Computed values

r²SCAN gives a neutral Mg vacancy in Ba2MgSeO6 (space group Fm-3m) (40-atom cell, from the pure elements) a defect formation enthalpy ΔHf of 7.11 eV.